Computed values

| formula | space group | case | functional | remark | result |
|---|---|---|---|---|---|
| Be–La pair (neutral atoms, isolated) | - | lowest electronic state found, classical scattering by the repulsive part of the potential, Be striking La at rest, by laboratory energy | scalar-relativistic r²SCAN | not checked against measurements | nuclear stopping cross-section Sn(E) at E = 106 eV 33.2 eV Å²; nuclear stopping cross-section Sn(E) at E = 319 eV 52.5 eV Å²; nuclear stopping cross-section Sn(E) at E = 1065 eV 77.7 eV Å²; nuclear stopping cross-section Sn(E) at E = 3195 eV 95.8 eV Å² |
| wurtzite AlN alloyed with B at 16.7% of the cation sites | - | (0001) film at 0% biaxial strain, one quasi-random Al40B8N48 cell, single domain | DFT (LDA) | not checked against measurements | piezoelectric constant e33 1.45 C/m²; piezoelectric constant e31 -0.58 C/m²; piezoelectric constant e15 -0.24 C/m²; effective thin-film piezoelectric coefficient e31,f -1.03 C/m² |
| adsorbed OH on bare Ir(111) | - | coverage 0.98 per nm², intact | r²SCAN+rVV10 | - | shortest bond length between an O atom of the adsorbate and an Ir atom of the surface 2.13 Å; maximum change in O–H bond length upon adsorption -0.003 Å |
| CSn3Zr5 | P6_3/mcm | r2SCAN structure | DFT-PBEsol | - | Sharvin conductance per unit area through the (0001) plane 0.507 ×10¹⁵ S/m²; Sharvin conductance per unit area through the (10-10) plane 0.262 ×10¹⁵ S/m²; Sharvin conductance per unit area through the (11-20) plane 0.266 ×10¹⁵ S/m²; Sharvin conductance per unit area through the (10-11) plane 0.442 ×10¹⁵ S/m² |
| LiO3Ta | R3c | LiNbO3-type structure, in uniaxial strain normal to (11-20), lateral lattice held | DFT-r2SCAN | - | P-wave modulus M at small strain 249 GPa |
| monoclinic HfO2 | - | P_i | r²SCAN with HSE06 band edges | a lower state may be missing | ZPL for capture of a valence-band hole (initial charge state -3) 3.94 eV; lattice relaxation energy for hole capture by the -3 charge state 1.08 eV; average vibrational quantum for hole capture by a center of charge -3 48 meV; HR factor S, lower limit (h⁺ capture, charge state -3) 22.2; classical activation energy for non-radiative capture of a hole by the defect with charge -3 1.91 eV; emission FWHM at room temperature for hole capture in charge state -3 0.63 eV |
| a-SiO2 (4.1 F/nm²) | - | C atom (in C2H4O; bonded to H, O and C, and to O of the surface) of reacted MeCHO (inserted into a surface Si-O bond), coverage 0.69 per nm² | r²SCAN ΔSCF on r²SCAN+rVV10 geometries | not checked against measurements; one small patch, and a learned potential made the glass; the surface is metastable, as it has a lower form; other products may be lower | core-level C 1s binding-energy shift (relative to C bonded to H, O and C in gaseous MeCHO) 0.39 eV; initial-state part of the C 1s shift (relative to C bonded to H, O and C in gaseous MeCHO) 1.79 eV; final-state (screening) part of the C 1s shift (relative to C bonded to H, O and C in gaseous MeCHO) -1.40 eV |
| non-crystalline Ga-Zn oxide of metal composition Ga:Zn = 5:1 | - | O atom (bonded to 3 Ga; 2.78 Å from the defect) (the lower in coupling of 2 such) at an O vacancy holding one H (charge +1; as H on metal; the missing O was bonded to 2 Ga and 1 Zn; nearest metals Ga at 1.9 Å, Ga at 2.0 Å, Ga at 3.2 Å, Ga at 3.3 Å and Zn at 3.5 Å) | HSE06 on r²SCAN geometries | such values missed their lab check; a learned potential made the glass | ¹⁷O NMR quadrupolar coupling parameter C_Q 3.73 MHz |
| beta-Si3N4 | P63/m | As on N's site, charge -1, spin 1/2, on the N site with 3 Si at a mean 1.74 Å, about C1 symmetry, nucleus: Si with 4 N at 1.73 to 1.76 Å, 3.17 Å from the atom with the most spin | DD-PBE0 on HSE06 geometries | this charge is never the stable one; the isotropic part lacks core polarization | Si-29 contact hyperfine constant -81.2 MHz; b(²⁹Si) (A∥ = a + 2b) -3.65 MHz |
| zincblende GaN with 16.7% Sc cation substitution | - | stress-free, one quasi-random Ga40Sc8N48 cell | DFT-r2SCAN | not checked against measurements | energy relative to the wurtzite phase 45.1 meV per formula unit |
| bare Ru(0001) | - | reaction HfCl4 → HfCl3* + Cl* at a full inhibitor layer of ethanethiol (bound by EtSH → C2H5S* + ½ H2; 6.3 per nm²), 1.57 nm² cell | optB88-vdW//r²SCAN+rVV10 | not checked against measurements; the inhibitors move aside, over an unknown barrier | reaction energy before product desorption, relative to the separated reactants 1.17 eV |
| (2×1)-reconstructed Si(100) carrying one H on every dimer atom | - | etch step (*Ge)2(*SiH)SiH + HCl(g) → (*Ge)(*SiH)SiHCl + *GeH (HCl breaking the Si-Ge back bond; Ge in place of two of the site's Si neighbours), 1.18 nm² cell | RPBE//r²SCAN+rVV10 | not checked against measurements | E_ads before reaction (negative = bound) 0.14 eV; E(product) − E(separated reactants) 0.31 eV |
| AsGa | F-43m | Te substituting for As at the As core of a 30° Shockley partial, Burgers vector 1/6⟨112⟩, line along ⟨110⟩, glide plane (111), core structure: glide set, with its core atoms paired along the line, one defect per 16.0 Å of line | DFT-r2SCAN | this method missed its lab check in Si; the core shifts or is rebuilt, so it depends on the defects' spacing; includes the potential of a charged line, which depends on the cell | defect–dislocation interaction energy at EF = Eg/2 above the VBM, attraction counted as positive, charge -1 at the core and +1 in bulk 0.50 eV; binding energy to the dislocation in charge state +1 (positive = attractive) 0.05 eV |
| gaseous LuI3 | - | name: lutetium triiodide | PBE0-D3(BJ)//ωB97X-D3(BJ) | not checked against measurements; probably a little low, as the bonds to iodine come out too short | vertical electron affinity 1.60 eV; VDE of the anion 1.83 eV |
| GeH4 at the OH-terminated 4H-SiC(0001) surface, one OH per topmost Si | - | coverage 1.02 per nm², intact | r²SCAN+rVV10 | an idealized termination | deformation energy of the substrate 0.00 eV; molecular deformation energy on adsorption 0.00 eV; interaction term of the adsorption energy, with adsorbate and surface in their deformed geometries -0.20 eV; nonlocal vdW term of the adsorption energy -0.13 eV; adsorption-induced change in zero-point energy 0.03 eV; harmonic wavenumber of the highest-frequency adsorbate mode 2172 cm⁻¹ |
| dissociative ionization of gaseous ZrCl2(OH)2 to ZrCl2(OH)⁺ + OH + 2e⁻ by electron impact | - | - | CCSD(T)//ωB97X-D3(BJ) | not checked against measurements | thermodynamic threshold energy at 0 K 12.86 eV |
| amorphous-phase InGaZnO4 | - | Ga atom (bonded to 4 O; 3.95 Å from the defect) at an O vacancy holding two H (charge 0; as two H on metals; the missing O was bonded to 1 Ga and 2 Zn; nearest metals Zn at 1.5 Å, Zn at 2.7 Å, Zn at 2.8 Å, Zn at 3.5 Å and Ga at 3.5 Å) | LAK on r²SCAN geometries | such values missed their lab check; a learned potential made the glass; the structure isn't a minimum in HSE06; includes a lasting rearrangement of the glass | C_Q (e²qQ/h) of ⁷¹Ga -14.9 MHz |
| (111)-oriented polar orthorhombic Hf0.5Zr0.5O2 (space group Pca2_1) between short-circuited (0001)-oriented ruthenium electrodes | - | 6 cation planes thick, ordered alloy, hcp Ru strained to fit the film, abrupt single-domain model, polarization counted from cubic fluorite, with Ta in place of all the outermost cations and 1/2 O added for each outermost cation at its top interface, polarized away from the top interface, planes counted from the interface that the polarization points away from | r²SCAN+rVV10 | not checked against measurements | plane-resolved DOS at E = EF in cation plane no. 1 0.069 per eV per cation; plane-resolved DOS at E = EF in cation plane no. 2 0.0033 per eV per cation; plane-resolved DOS at E = EF in cation plane no. 3 0.00017 per eV per cation; plane-resolved DOS at E = EF in cation plane no. 4 0.00036 per eV per cation; plane-resolved DOS at E = EF in cation plane no. 5 0.0068 per eV per cation; plane-resolved DOS at E = EF in cation plane no. 6 0.13 per eV per cation |
| CH3CH(CH3)CH3* on Al/Sc-terminated Al3Sc(111) | - | - | r²SCAN+rVV10//rev-vdW-DF2 | the same calculation in rev-vdW-DF2 missed its lab check on binding energies | ΔG of adsorption at 200 °C and a pressure of 10 Pa, harmonic adsorbate model 0.66 eV; ΔG of adsorption at 300 °C and a pressure of 10 Pa, harmonic adsorbate model 0.88 eV; ΔG of adsorption at 400 °C and a pressure of 10 Pa, harmonic adsorbate model 1.09 eV |
| aqueous cleavage of the Si-O bond of Si(OSi(OH)3)2F-OSi(OH)3 (a cluster model of SiO2) by HF | - | 3 further explicit waters, etchant at 1 mol/L, associative path | LC-ωPBE-D3(BJ)/SMD//B3LYP-D4 | this method missed its lab check | G(reactant complex) − G(separated reactants) at 25 °C 11.8 kJ mol⁻¹; G_rel of the Si–F bond-forming, H-transfer transition state TS1 (25 °C, zero at separated reactants) 55.3 kJ mol⁻¹; Gibbs free energy of the first intermediate (adduct) relative to the separated reactants at 25 °C 36.1 kJ mol⁻¹; Gibbs free energy of the second transition state (H transfer) relative to the separated reactants at 25 °C 46.1 kJ mol⁻¹; G(INT2, adduct) − G(separated reactants) at 25 °C 44.8 kJ mol⁻¹; free energy of the third transition state (Si-O bond breaking) with respect to the isolated reactants at 25 °C 47.7 kJ mol⁻¹ |
| amorphous Si2N2O with 1.7 NH2, 3.4 OH and 3.4 NH per nm² | - | reaction O-H* + SiH4 → O-SiH3* + H2, 1.18 nm² cell, gas at 10 Pa | transition-state theory on r²SCAN+rVV10 | this method missed its lab check on sticking probabilities; its edge-sharing tetrahedra may be unusually reactive; one patch of a glass that a learned potential made; the slab has a lower form | log10 of net reaction events per site per second at 150 °C, disregarding competing reactions -11.0; log10 of net reaction events per site per second at 250 °C, disregarding competing reactions -8.6; log10 of net reaction events per site per second at 350 °C, disregarding competing reactions -6.9; log10 of net reaction events per site per second at 450 °C, disregarding competing reactions -5.7 |
| Ge–Pt pair (neutral atoms, isolated) | - | lowest electronic state found, relative to the separate atoms | scalar-relativistic ωB97M-V | not checked against measurements; lacks spin-orbit coupling, which matters here | V(r = 1.6 Å) 6.350 eV; V(r = 1.8 Å) -1.319 eV; V(r = 2 Å) -3.863 eV |
| the gas-phase dissociative ionization e⁻ + PMe2(OSiMe3) → PMe(OSiMe3) + CH3⁺ + 2 e⁻ | - | - | ωB97M-V//ωB97X-D3(BJ) | not checked against measurements | thermodynamic threshold energy at 0 K 12.84 eV |
| AlCo | Pm-3m | - | r²SCAN on rescaled PBEsol geometries | not checked against measurements | area-normalised bulk conductance in the ballistic limit ([011] direction, 300 K) 0.379 ×10¹⁵ S/m² |
| alpha-GaN | - | H_i–In_Ga, charge +1, Cs symmetry, local vibrational mode: the 5th highest of 6, mostly of atoms other than the defect's H, in a phonon gap | DFT-r2SCAN | its lab check passed, but had no case like this | isotopic shift in harmonic frequency on replacing ¹⁴N with ¹⁵N at a site 1.03 Å from the defect's H -12.1 cm⁻¹ |
| gaseous tris(dimethylamido)(isopropyl)tin (Sn(iPr)(NMe2)3) | - | C atom (bonded to 3 H and C; one of 2 alike), isolated molecule | PBEsol ΔSCF on r²SCAN+rVV10 geometries | - | C 1s XPS binding energy on the vacuum scale with single-line experimental calibration 290.44 eV; C 1s binding energy shift relative to C bonded to 4 H in gas-phase CH4 -0.40 eV |
| the gas-phase reaction W(iPr)Cl5 → WCl5 + iPr | - | - | a collision-limit estimate on PBE0-D3(BJ) | not checked against measurements; spin-orbit coupling is treated only roughly; at the collision or kT/h limit | log10 of an upper bound on the high-pressure rate constant in s⁻¹ at 300 °C 13.1; log10 of an upper bound on the high-pressure rate constant in s⁻¹ at 400 °C 13.1 |
| wurtzite GaN alloyed with Lu at 33.3% of the cation sites | - | (0001) film at -3% biaxial strain, one quasi-random Ga32Lu16N48 cell, single domain | DFT (LDA) | not checked against measurements | elastic stiffness C11 281 GPa; elastic stiffness C12 155 GPa; elastic stiffness C13 135 GPa; elastic stiffness C33 288 GPa; elastic stiffness C44 50 GPa |
| dissociation of aqueous [Si(C6H5O2)(OH)3] into H⁺ and [Si(C6H4O2)(OH)3]⁻ | - | ligand, in any protonation state: catecholate | DLPNO-CCSD(T)/CBS//B3LYP-D4 plus ωB97M-V/SMD solvation with no outer waters and a literature proton hydration energy | the same calculation in ωB97M-V/SMD missed its lab check; the method's mean absolute error on like measurements is 4.4 log units | negative base-10 logarithm of the acid dissociation constant at 25 °C 5.0 |
| aqueous cleavage of the Si-F bond of Si(OSiH3)3-F (a cluster model of fluorinated SiO2) by acid hydrolysis with H3O⁺ | - | 3 further explicit waters, etchant at 1 mol/L, associative path | LC-ωPBE-D3(BJ)/SMD//B3LYP-D4 | this method missed its lab check; the change with temperature is unreliable; probably too high, as the hydronium must stay beside the bond | log10(k_Eyring/s⁻¹) per bond at 80 °C with 1 mol/L etchant -4.8; log10(k_Eyring/s⁻¹) per bond at 160 °C with 1 mol/L etchant -3.5 |
| amorphous 2:1:3 indium-gallium-zinc oxide | - | O atom (bonded to 1 In, 1 Ga and 1 Zn; 3.81 Å from the defect) at an O vacancy (charge +2; the missing O was bonded to 1 In and 2 Zn; nearest metals Zn at 2.2 Å, Zn at 2.3 Å, In at 2.4 Å, Zn at 3.1 Å and In at 3.1 Å) | LAK on r²SCAN geometries | such values missed their lab check; a learned potential made the glass | ¹⁷O NMR quadrupolar coupling parameter C_Q 4.04 MHz |
| antipolar Pbca phase of Hf0.5Zr0.5O2 with 6.25% Sn substitution on the cation sublattice | - | stress-free, one quasi-random Hf15Zr15Sn2O64 cell | HSE06 on r²SCAN+rVV10 geometries | not checked against measurements | relative energy with respect to the ferroelectric Pca2_1 phase -7.8 meV per formula unit |